## glassy In₂O₃, O atom (bonded to 3 In; 3.98 Å from the defect) at an O vacancy holding one H (charge -1; as H on metal; the missing O was bonded to 4 In; nearest metals In at 1.9 Å, In at 2.2 Å, In at 2.4 Å, In at 2.4 Å and In at 3.4 Å)
r2SCAN meta-GGA results
remark: such values missed their lab check; a learned potential made the glass; it may ionize in a larger cell; metals trap two of the electrons, and in HSE06 such forms are almost never as stable as charge +1; includes a lasting rearrangement of the glass
¹⁷O QCC (C_Q): 4.99 MHz
η (EFG): 0.41